Calculated properties

orthorhombic ClO4Rb [Pnna, no. 52]; r2SCAN meta-GGA; total magnetic moment per atom: 0.00 μ_B/atom
rhombohedral Co12Ni5Th2 [R-3m, no. 166]; r2SCAN meta-GGA; total magnetic moment per atom: 1.15 μ_B/atom
orthorhombic AuIn2Mg2 [Cmmm, no. 65]; GGA-PBE; total magnetic moment per atom: 0.00 μ_B/atom
orthorhombic FFeO3Sb [Amm2, no. 38]; r2SCAN+U; total magnetic moment per atom: 0.00 μ_B/atom